We ran harmonic transition-state theory on optB88-vdW//rev-vdW-DF2 on the reaction HCOOH* → HCO* + OH* on Mo(110) precovered with 2.7 N(CH3)2 per nm² (1.12 nm² cell) (remark: the same calculation in rev-vdW-DF2 missed its lab check on clean surfaces' barriers) and found that its log10 of the forward rate constant in s⁻¹ (200 °C) is 12.0, its log10 of the forward rate constant in s⁻¹ (300 °C) is 12.2, its log10 of the forward rate constant in s⁻¹ (400 °C) is 12.4 and its log10 of the backward rate constant in s⁻¹ (300 °C, per site at unit coverages) is -2.8.

We ran harmonic transition-state theory on r2SCAN+rVV10//rev-vdW-DF2 on the reaction Zr(CH3CH(CH2)CH3)Cl3* → Zr(CH3C(CH2)CH3)Cl3* + H* on Al-terminated D023-ZrAl3(110) (remark: the same calculation in rev-vdW-DF2 missed its lab check on barriers; the barrier may be too low, as DFT didn't follow the whole path) and found that its log10 of the forward rate constant in s⁻¹ (200 °C) is 9.1, its log10 of the forward rate constant in s⁻¹ (300 °C) is 9.8, its log10 of the forward rate constant in s⁻¹ (400 °C) is 10.3 and its log10 of the backward rate constant in s⁻¹ (300 °C, per site at unit coverages) is 9.3.

When the reaction Ni(tmeda)* → Ni* + tmeda* on Si-terminated NiSi2(111) precovered with 5.2 Cl per nm² (1.15 nm² cell, tmeda: tetramethylethylenediamine) is calculated with harmonic transition-state theory on RPBE//rev-vdW-DF2, the log10 of the forward rate constant in s⁻¹ (200 °C) is 6.2, the log10 of the forward rate constant in s⁻¹ (300 °C) is 7.3, the log10 of the forward rate constant in s⁻¹ (400 °C) is 8.1 and the log10 of the backward rate constant in s⁻¹ (300 °C, per site at unit coverages) is 13.1.

When Mo(NH2)I4* rearrangement to Mo(HI)(NH)I3* over Mo/N-terminated β-Mo2N(001) is calculated with harmonic transition-state theory on optB88-vdW//rev-vdW-DF2 (remark: the same calculation in rev-vdW-DF2 missed its lab check on barriers; close to its periodic image, so may depend on the cell's size; only an estimate, as no saddle converged), the log10 of the forward rate constant in s⁻¹ (200 °C) is -2.8, the log10 of the forward rate constant in s⁻¹ (300 °C) is 0.3 and the log10 of the forward rate constant in s⁻¹ (400 °C) is 2.5.

When CF2C(O)CHC(CF3)O* → CF3C(O)CHC(CF)O* + F* on Al/Cu-terminated θ-CuAl2(101) is calculated with harmonic transition-state theory on RPBE//rev-vdW-DF2 (remark: the saddle has no imaginary mode on a rigid slab), the log10 of the forward rate constant in s⁻¹ (200 °C) is 6.1, the log10 of the forward rate constant in s⁻¹ (300 °C) is 7.0, the log10 of the forward rate constant in s⁻¹ (400 °C) is 7.7 and the log10 of the backward rate constant in s⁻¹ (300 °C, per site at unit coverages) is -11.9.

We ran harmonic transition-state theory on r2SCAN+rVV10//rev-vdW-DF2 on CH3CHCH2* → CH2CHCH2* + H* on Ir(211) precovered with 7.3 CO/nm² (slab area 1.09 × 10⁻¹⁴ cm² per cell) (remark: the same calculation in rev-vdW-DF2 missed its lab check on clean surfaces' barriers; the layer rearranges into a higher form than its reference, and a lower one may exist; the layer has a lower arrangement that the search missed; the barrier may be too high, as the path starts above the reactants' lowest state) and found that its log10 of the forward rate constant in s⁻¹ (200 °C) is 9.8, its log10 of the forward rate constant in s⁻¹ (300 °C) is 10.2 and its log10 of the forward rate constant in s⁻¹ (400 °C) is 10.6.

When the step in which adsorbed N2H4 and adsorbed F react to give adsorbed NH2NH and adsorbed HF on Hf/N-terminated HfN(100) is calculated with harmonic transition-state theory on optB88-vdW//rev-vdW-DF2 (remark: the same calculation in rev-vdW-DF2 missed its lab check on barriers; freeing the products takes more than this barrier; a lower minimum lies just before the saddle; probably too high; no saddle, and the path may rise further; a reactant or product has no intact minimum), the log10 of the forward rate constant in s⁻¹ (200 °C, per site at unit coverages) is -0.9, the log10 of the forward rate constant in s⁻¹ (300 °C, per site at unit coverages) is 1.7 and the log10 of the forward rate constant in s⁻¹ (400 °C, per site at unit coverages) is 3.6.

We ran harmonic transition-state theory on optB88-vdW//rev-vdW-DF2 on CH2C(O)CHC(O)O(a) → CHC(O)CHC(O)O(a) + H(a) on the Rh(100) facet (remark: the same calculation in rev-vdW-DF2 missed its lab check on barriers) and found that its log10 of the forward rate constant in s⁻¹ (200 °C) is 5.2, its log10 of the forward rate constant in s⁻¹ (300 °C) is 6.6, its log10 of the forward rate constant in s⁻¹ (400 °C) is 7.6 and its log10 of the backward rate constant in s⁻¹ (300 °C, per site at unit coverages) is 8.1.

When the reaction TaCp2* + H* → Ta(Cp)* + CpH* on N-terminated ε-TaN(10-11) is calculated with harmonic transition-state theory on RPBE//rev-vdW-DF2 (remark: the barrier may be far too high, as the path may not begin at the reactant's lowest pose), the log10 of the forward rate constant in s⁻¹ (200 °C, per site at unit coverages) is -19.8, the log10 of the forward rate constant in s⁻¹ (300 °C, per site at unit coverages) is -13.8, the log10 of the forward rate constant in s⁻¹ (400 °C, per site at unit coverages) is -9.5 and the log10 of the backward rate constant in s⁻¹ (300 °C, per site at unit coverages) is -12.5.

When the reaction CH3OH* → CH3* + OH* on Ru(0001) precovered with 1.3 cod per nm² (1.59 nm² cell, cod: 1,5-cyclooctadiene) is calculated with harmonic transition-state theory on r2SCAN+rVV10//rev-vdW-DF2 (remark: the same calculation in rev-vdW-DF2 missed its lab check on clean surfaces' barriers), the log10 of the forward rate constant in s⁻¹ (200 °C) is -1.8, the log10 of the forward rate constant in s⁻¹ (300 °C) is 0.9, the log10 of the forward rate constant in s⁻¹ (400 °C) is 2.8, the log10 of the backward rate constant in s⁻¹ (300 °C, per site at unit coverages) is -6.9 and the log10 of the reaction probability per collision from the gas (300 °C, if the layer doesn't block it) is -9.0.

When SiH3CH3* → SiH2CH3* + H* on Co-precovered, Si-terminated CoSi2(111) (5.4 Co/nm²) (slab area 1.12 × 10⁻¹⁴ cm² per cell) is calculated with harmonic transition-state theory on optB88-vdW//rev-vdW-DF2 (remark: the same calculation in rev-vdW-DF2 missed its lab check on clean surfaces' barriers; an adsorbed state may be short-lived; it may split as it lands; the saddle has no imaginary mode on a rigid slab), the log10 of the forward rate constant in s⁻¹ (200 °C) is 12.5, the log10 of the forward rate constant in s⁻¹ (300 °C) is 12.5 and the log10 of the forward rate constant in s⁻¹ (400 °C) is 12.6.

When the decomposition of surface-bound SiICH3 to surface-bound SiCH3 and I on Si-terminated ZrSi2(021) (c < a < b) is calculated with harmonic transition-state theory on rev-vdW-DF2 (remark: this method missed its lab check on barriers), the log10 of the forward rate constant in s⁻¹ (200 °C) is 11.6, the log10 of the forward rate constant in s⁻¹ (300 °C) is 11.8, the log10 of the forward rate constant in s⁻¹ (400 °C) is 11.9 and the log10 of the backward rate constant in s⁻¹ (300 °C, per site at unit coverages) is 3.5.

We ran harmonic transition-state theory on r2SCAN+rVV10//rev-vdW-DF2 on the reaction AlH3(N(CH3)3)* → AlH3* + N(CH3)3* on Al/Ni-terminated NiAl(110) precovered with 3.2 PF3 per nm² (slab area 0.94 × 10⁻¹⁴ cm² per cell) (remark: the same calculation in rev-vdW-DF2 missed its lab check on clean surfaces' barriers; no saddle was found on the path; may be too fast, as any rise to the separated fragments isn't counted) and found that its log10 of the forward rate constant in s⁻¹ (200 °C) is 4.6, its log10 of the forward rate constant in s⁻¹ (300 °C) is 6.6, its log10 of the forward rate constant in s⁻¹ (400 °C) is 8.0 and its log10 of the reaction probability per collision from the gas (300 °C, if the layer doesn't block it) is 0.0.

We ran harmonic transition-state theory on RPBE//rev-vdW-DF2 on the reaction ScCp2* → Sc(cyclo[CCHCHCHCH])(Cp)* + H* on Sc/Si-terminated ScSi(010) (axes c < a < b) and found that its log10 of the forward rate constant in s⁻¹ (200 °C) is 6.4, its log10 of the forward rate constant in s⁻¹ (300 °C) is 7.6, its log10 of the forward rate constant in s⁻¹ (400 °C) is 8.5 and its log10 of the backward rate constant in s⁻¹ (300 °C, per site at unit coverages) is 5.0.

When the reaction Al(N(CH3)2)2(dmap)* → Al(N(CH3)2)(dmap)* + N(CH3)2* on Al/Cu-terminated η2-CuAl(001) (axes b < c < a) (dmap: 1-dimethylamino-2-propoxide) is calculated with harmonic transition-state theory on RPBE//rev-vdW-DF2, the log10 of the forward rate constant in s⁻¹ (200 °C) is 5.6, the log10 of the forward rate constant in s⁻¹ (300 °C) is 7.2, the log10 of the forward rate constant in s⁻¹ (400 °C) is 8.3, the log10 of the backward rate constant in s⁻¹ (300 °C, per site at unit coverages) is 3.5 and the log10 of the reaction probability per collision from the gas (300 °C) is -7.7.

We ran harmonic transition-state theory on r2SCAN+rVV10//rev-vdW-DF2 on the reaction Al(C2H5)2(acac)* → Al(C2H5)(acac)* + C2H5* on Al/Ru-terminated RuAl(110) (acac: acetylacetonate) (remark: the same calculation in rev-vdW-DF2 missed its lab check on barriers; the slab's lower magnetic state isn't used) and found that its log10 of the forward rate constant in s⁻¹ (200 °C) is 11.9, its log10 of the forward rate constant in s⁻¹ (300 °C) is 12.0, its log10 of the forward rate constant in s⁻¹ (400 °C) is 12.1, its log10 of the backward rate constant in s⁻¹ (300 °C, per site at unit coverages) is 6.9 and its log10 of the reaction probability per collision from the gas (300 °C) is 0.0.

When the decomposition of CH3O* into CH3* and O* over the Mo/Si-terminated (110) facet of MoSi2 in its tetragonal phase is calculated with harmonic transition-state theory on rev-vdW-DF2 (remark: this method missed its lab check on barriers), the log10 of the forward rate constant in s⁻¹ (200 °C) is 0.4, the log10 of the forward rate constant in s⁻¹ (300 °C) is 2.5, the log10 of the forward rate constant in s⁻¹ (400 °C) is 4.0 and the log10 of the backward rate constant in s⁻¹ (300 °C, per site at unit coverages) is -3.9.

We ran harmonic transition-state theory on rev-vdW-DF2 on dissociation of adsorbed NiCl2 into NiCl* and Cl* on Ni-terminated δ-Ni2Si(100) (lattice parameters b < a < c) bearing 13.4 Si atoms per nm² (slab area 1.05 × 10⁻¹⁴ cm² per cell) (remark: this method missed its lab check on clean surfaces' barriers; the surface itself rearranges; it may split as it lands; the saddle is mainly another motion than the bond's breaking) and found that its log10 of the forward rate constant in s⁻¹ (200 °C) is 10.8, its log10 of the forward rate constant in s⁻¹ (300 °C) is 11.0 and its log10 of the forward rate constant in s⁻¹ (400 °C) is 11.2.

When the dissociation step *CH3C(C)NH → *CH3CNH + *C on the (111) facet of Pt is calculated with harmonic transition-state theory on rev-vdW-DF2 (remark: this method missed its lab check on barriers), the log10 of the forward rate constant in s⁻¹ (200 °C) is 3.0, the log10 of the forward rate constant in s⁻¹ (300 °C) is 4.7, the log10 of the forward rate constant in s⁻¹ (400 °C) is 5.9 and the log10 of the backward rate constant in s⁻¹ (300 °C, per site at unit coverages) is 3.1.

We ran harmonic transition-state theory on r2SCAN+rVV10//rev-vdW-DF2 on SiCl2(CH3)2(ads) → SiCl2CH3(ads) + CH3(ads) on Cu(111) (remark: the same calculation in rev-vdW-DF2 missed its lab check on barriers) and found that its log10 of the forward rate constant in s⁻¹ (200 °C) is -13.1, its log10 of the forward rate constant in s⁻¹ (300 °C) is -8.5, its log10 of the forward rate constant in s⁻¹ (400 °C) is -5.3, its log10 of the backward rate constant in s⁻¹ (300 °C, per site at unit coverages) is -7.0 and its log10 of the reaction probability per collision from the gas (300 °C) is -20.0.

We ran harmonic transition-state theory on optB88-vdW//rev-vdW-DF2 on the reaction Ti(NH3)CpCl* → Ti(NH2)CpCl* + H* on N/Ti-terminated TiN(100) (remark: the same calculation in rev-vdW-DF2 missed its lab check on barriers) and found that its log10 of the forward rate constant in s⁻¹ (200 °C) is 8.9, its log10 of the forward rate constant in s⁻¹ (300 °C) is 9.5, its log10 of the forward rate constant in s⁻¹ (400 °C) is 9.9 and its log10 of the backward rate constant in s⁻¹ (300 °C, per site at unit coverages) is 2.1.

When the splitting of adsorbed cyclo[CH(SiI2)CHCHCHCH] into surface-bound cyclopentadienyl and SiI2 on the silicon-terminated (210) face of HfSi (lattice constants b < c < a) is calculated with harmonic transition-state theory on optB88-vdW//rev-vdW-DF2 (remark: the same calculation in rev-vdW-DF2 missed its lab check on barriers), the log10 of the forward rate constant in s⁻¹ (200 °C) is 8.7, the log10 of the forward rate constant in s⁻¹ (300 °C) is 9.5, the log10 of the forward rate constant in s⁻¹ (400 °C) is 10.0 and the log10 of the backward rate constant in s⁻¹ (300 °C, per site at unit coverages) is 6.5.

When Ni(tmeda)(CH3)Cl(ads) + H(ads) → Ni(tmeda)Cl(ads) + CH4(ads) on Ni(111) (tmeda: tetramethylethylenediamine) is calculated with harmonic transition-state theory on RPBE//rev-vdW-DF2 (remark: only an estimate, as no saddle converged; further bonds break past the saddle), the log10 of the forward rate constant in s⁻¹ (200 °C, per site at unit coverages) is 2.4, the log10 of the forward rate constant in s⁻¹ (300 °C, per site at unit coverages) is 4.3, the log10 of the forward rate constant in s⁻¹ (400 °C, per site at unit coverages) is 5.6 and the log10 of the backward rate constant in s⁻¹ (300 °C, per site at unit coverages) is -10.3.

When the reaction Ti(cyclo[CCHCHCHCH])Cl3* → TiCl3* + cyclo[CCHCHCHCH]* on Si-terminated C49-TiSi2(021) (axes a < c < b) is calculated with harmonic transition-state theory on r2SCAN+rVV10//rev-vdW-DF2 (remark: the same calculation in rev-vdW-DF2 missed its lab check on barriers; the saddle has no imaginary mode on a rigid slab; a much lower path may exist; DFT didn't follow the whole path), the log10 of the forward rate constant in s⁻¹ (200 °C) is -0.3, the log10 of the forward rate constant in s⁻¹ (300 °C) is 2.0 and the log10 of the forward rate constant in s⁻¹ (400 °C) is 3.7.